DFT results

Formula & Space group & System & Method & Remark & Result \\
\hline
Li2P3 & #12 & - & DFT (LDA) & - & calculated band gap Eg 0.75 eV \\
perovskite-type Sc3BIn & - & - & DFT-PBE & doubtful: differences from other cells or methods may come from unequal k-meshes, smearings or other settings & arithmetic mean of the Voigt and Reuss shear moduli 54.52 GPa; Young's modulus (Voigt–Reuss–Hill average) 132.6 GPa; c11 159.0 GPa; c12 37.38 GPa; c44 50.69 GPa; VRH Poisson's ratio 0.216 \\
Sn2GeSiO8 & Cmm2 & +3% biaxial strain in the (010) plane, other dimensions held & HSE03 & - & calculated band gap Eg 1.97 eV \\
Ge5SiN8 & #166 & -3.6% strain applied along the [1-100] axis & DFT-r2SCAN & - & a 5.623 Å; unit-cell edge length c 14.14 Å; ρ_calc 6.331 g/cm³; mean nearest-neighbour distance 1.887 Å; d_min(Ge–first shell) 1.856 Å; maximum distance from Ge to its first-shell neighbors 1.995 Å \\